Calculated properties

GGA-PBEsol run on BaAlPO3F2 (No. 190), same cell size and shape as BaAlBO3F2 finished: mean nearest-neighbour distance = 1.856 Å, mean P-site bond distance (CN = 3) = 1.674 Å